Computed values

Task: estimate the r²SCAN+rVV10 result for (Mg, Hf)-codoped w-AlN with Mg on 16.7% and Hf on 16.7% of cation sites (stress-free, Al32Mg8Hf8N48 SQS supercell, one configuration) (remark: this method missed its lab check).
Answer: electromechanical coupling kt² 18.6 %

Q: What does HSE06 hybrid DFT give for wurtzite AlN with 16.7% Gd on the cation sublattice (stress-free, Al40Gd8N48 SQS supercell, one configuration) (remark: the same calculation in r2SCAN+rVV10 missed its lab check)?
A: The electromechanical coupling kt² is 7.9 %.

Task: estimate the r²SCAN+rVV10 result for wurtzite ZnO with Mg on 50% of the cation sites ((0001) film at +3% biaxial strain, one quasi-random Zn24Mg24O48 cell) (remark: not checked against measurements).
Answer: electromechanical coupling kt² 50.3 %

Q: What does r2SCAN meta-GGA give for wurtzite Al0.67Sc0.33N with 16.7% Y on the cation sublattice (stress-free, Al24Sc16Y8N48 SQS supercell, one configuration) (remark: the same calculation in r2SCAN+rVV10 missed its lab check)?
A: The electromechanical coupling kt² is 25.1 %.

Task: estimate the DFT-LDA result for (Mg, Si)-codoped w-GaN with Mg on 16.7% and Si on 16.7% of cation sites (stress-free, Ga32Mg8Si8N48 SQS supercell, one configuration) (remark: not checked against measurements).
Answer: electromechanical coupling kt² 2.7 %

Q: What does r2SCAN meta-GGA give for wurtzite GaN with Sc on 33.3% of the cation sites ((0001) film at -3% biaxial strain, one quasi-random Ga32Sc16N48 cell) (remark: not checked against measurements)?
A: The electromechanical coupling kt² is 1.6 %.

Q: What does r2SCAN meta-GGA give for (Ca, Ta)-codoped w-AlN with Ca on 33.3% and Ta on 16.7% of cation sites (stress-free, Al24Ca16Ta8N48 SQS supercell, one configuration) (remark: the same calculation in r2SCAN+rVV10 missed its lab check; functionals disagree widely)?
A: The electromechanical coupling kt² is 19.8 %.

Q: What does r2SCAN meta-GGA give for (Zn, Ti)-codoped w-AlN with Zn on 16.7% and Ti on 16.7% of cation sites ((0001) layer biaxially strained by -1%, one Al32Zn8Ti8N48 quasirandom cell, no configurational averaging) (remark: the same calculation in r2SCAN+rVV10 missed its lab check)?
A: The electromechanical coupling kt² is 4.5 %.